First-principles data

Formula	Space group	System	Functional	Remark	Result
interstitial oxygen in amorphous indium gallium zinc oxide (In:Ga:Zn = 2:3:1)	-	at a site where it rests at charge 0 as a peroxide ion, with O bonded to Ga at 1.93 Å, Ga at 1.96 Å, and O bonded to Ga at 2.00 Å, Ga at 2.07 Å	DFT-HSE06	a learned potential made the glass; not checked against measurements, and a related check on crystals missed; a single hole may be bound too weakly; one site in one model; includes a lasting rearrangement of the glass	Ec − ε(0/-1) 0.30 eV; Ec − ε(-1/-2) 1.41 eV; ε(0/-1) − Ev 2.37 eV; ε(-1/-2) − Ev 1.26 eV
amorphous In-Ga oxide (In:Ga = 1:5)	-	O atom (neighbours Ga at 1.89 Å (which has 3 O), Ga at 1.91 Å (4 O), Ga at 2.04 Å (5 O); 2.72 Å from the defect) at an O vacancy holding one H (charge 0; as H on metal; the missing O was bonded to 3 Ga; nearest metals Ga at 1.8 Å, Ga at 2.0 Å, Ga at 2.7 Å, Ga at 3.1 Å and Ga at 3.4 Å)	DFT-r2SCAN	a learned potential made the glass; this form is never the stable one in HSE06	s-orbital spin population in the atom's PAW sphere 0.010 electrons; np↑ − np↓ within the atomic PAW sphere 0.058 electrons
gaseous AlCl	-	name: aluminium monochloride	ωB97M-V//ωB97X-D3(BJ)	-	Al 3s AO contribution to the ionized MO (vertical ionization) 62 %; Cl 3p AO contribution to the ionized MO (vertical ionization) 23 %; Al 3p AO contribution to the ionized MO (vertical ionization) 12 %; root-mean-square radius of the orbital emptied on vertical ionisation 1.8 angstrom
Al3O3N (amorphous)	-	one H2 molecule, at one cell's lowest site, centred 2.54 Å from the nearest atom of the undisturbed glass, closest contact H to O 2.24 Å	r2SCAN+rVV10	not checked against measurements; a learned potential made the glass; for the intact gas, which may also react with the glass	incorporation energy relative to the isolated gas species (negative if bound) 0.03 eV; ΔZPE of dissolution 0.14 eV
monoclinic MoAl4	Cm	r2SCAN structure, axes c < a < b	DFT-r2SCAN	-	ρ0λ from the directionally averaged conductivity in the constant-mean-free-path approximation 35.8 ×10⁻¹⁶ Ω m²
reaction Ru(dmpd)* → Ru(CH3C(CH)CHC(CH2)CH3)* + H* on Ru(10-15)	-	dmpd: 2,4-dimethylpentadienyl	non-spin-polarized r2SCAN+rVV10//rev-vdW-DF2	the same calculation in rev-vdW-DF2 missed its lab check; these minima needn't be the lowest	forward Eb with the local minimum just ahead of the TS on the path as initial state 0.308 eV; barrier of the reverse reaction from the nearest minimum on the product side of the transition state 0.689 eV
free pair of neutral fluorine and manganese atoms	-	lowest electronic state found, relative to the separate atoms	scalar-relativistic Hartree-Fock	not checked against measurements	interatomic potential at 0.4 Å 936.6 eV; interatomic potential at 0.45 Å 657.9 eV; interatomic potential at 0.5 Å 464.7 eV; interatomic potential at 0.6 Å 243.9 eV; interatomic potential at 0.7 Å 138.3 eV; interatomic potential at 0.8 Å 84.62 eV
dried non-crystalline SiO2 with strained, surface-exposed Si and free OH at an areal density of 1.4 nm⁻²	-	O atom (in C8H11O2Si; bonded to C and Si; one of 2 alike) of reacted SiPh(OMe)3 (split into C8H11O2Si (on O) and CH3O (on Si)), coverage 0.69 per nm²	r2SCAN ΔSCF on r2SCAN+rVV10 geometries	not checked against measurements; one small patch, and a learned potential made the glass; the surface is metastable, as it has a lower form; other products may be lower	core-level O 1s binding-energy shift (relative to O bonded to C and Si in gaseous SiPh(OMe)3) -0.83 eV; initial-state part of the O 1s shift (relative to O bonded to C and Si in gaseous SiPh(OMe)3) -0.27 eV; final-state (screening) part of the O 1s shift (relative to O bonded to C and Si in gaseous SiPh(OMe)3) -0.56 eV